Simulation summary

With DD-RSH-CAM, we obtain for an interstitial manganese atom (Mn_i) in ordered Hf0.5Zr0.5O2 in Cmmm, No. 65 a distance from the Mn atom to its nearest neighbour, O (charge -1) of 2.02 Å and a distance from the Mn atom to its nearest neighbour, O (charge -3) of 2.03 Å. With r2SCAN meta-GGA, we obtain for interstitial Mn in HfO2 in Pca21 a distance from the Mn atom to its nearest neighbour, O (charge +4) of 1.86 Å, a distance from the Mn atom to its nearest neighbour, O (charge +3) of 1.89 Å, a distance from the Mn atom to its nearest neighbour, O (charge +2) of 1.90 Å, a distance from the Mn atom to its nearest neighbour, O (charge -1) of 1.97 Å, a distance from the Mn atom to its nearest neighbour, O (charge -2) of 1.95 Å and a distance from the Mn atom to its nearest neighbour, O (charge -3) of 1.94 Å.